Simulation summary

At the GGA-PBEsol level, PdTl2F3Br in Amm2, No. 38 shows a harmonic average of the effective mass of holes over crystal directions of 0.900 m₀, a Voigt–Reuss–Hill shear modulus of 8.30 GPa, a polycrystalline Young's modulus (Hill) of 22.18 GPa, an isotropic Poisson ratio (VRH) of 0.337 and a longitudinal wave velocity of the polycrystalline aggregate of 2.171 km s⁻¹.
According to optB88-vdW, CdLuCsTe3 in Cmcm, No. 63 has a harmonic average of the effective mass of holes over crystal directions of 0.340 m₀.
At the LDA level, NbScBa2O6 in Amm2, No. 38 (-4.5% biaxial strain in the (010) plane) shows a harmonic average of the effective mass of holes over crystal directions of 0.806 m₀.
According to GGA-PBEsol, ordered IrPSe0.75S0.25 in R3, No. 146 has a harmonic average of the effective mass of holes over crystal directions of 0.478 m₀.
According to EV93, C8H6Br4 in P-1, No. 2 (remark: doubtful) has a harmonic average of the effective mass of holes over crystal directions of 2.435 m₀.
At the GGA-PBEsol level, CdCaOS in P63mc, No. 186 shows a harmonic average of the effective mass of holes over crystal directions of 0.499 m₀, a Voigt–Reuss–Hill shear modulus of 29.26 GPa, a polycrystalline Young's modulus (Hill) of 77.13 GPa, a C11 of 112.8 GPa and a C12 of 51.99 GPa.
At the MGGAC level, Ba3CdO4 in Cmmm (on the lattice of Ba3SrO4) (remark: doubtful) shows a harmonic average of the effective mass of holes over crystal directions of 1.063 m₀.
At the r²SCAN level, Cd2Mg2CsAs3 in Pmmm, No. 47 shows a harmonic average of the effective mass of holes over crystal directions of 0.339 m₀, a Voigt–Reuss–Hill shear modulus of 18.78 GPa, a polycrystalline Young's modulus (Hill) of 46.74 GPa, an energy per atom referenced to the P-4m2 structure of -1.01 meV atom⁻¹ and an isotropic Poisson ratio (VRH) of 0.244.
According to rVV10, C14H4S12 in P-1, No. 2 (+2.4% biaxial strain in the (010) plane) (remark: doubtful) has a harmonic average of the effective mass of holes over crystal directions of 1.750 m₀.
At the r²SCAN level, CdRbCl2Br in P4/mmm, No. 123 shows a harmonic average of the effective mass of holes over crystal directions of 0.566 m₀.
According to LDA, C7H3IN4 in P21, No. 4 (at 3 GPa) has a harmonic average of the effective mass of holes over crystal directions of 1.049 m₀.
At the r²SCAN level, GaAg2ScS4 in P1, No. 1 shows a harmonic average of the effective mass of holes over crystal directions of 2.613 m₀ and a relative energy vs. I-4 ordering of -0.293 meV atom⁻¹.